r2SCAN gives Hf5Ga3 on Si(001) a specific interface energy γi of 0.31 J/m².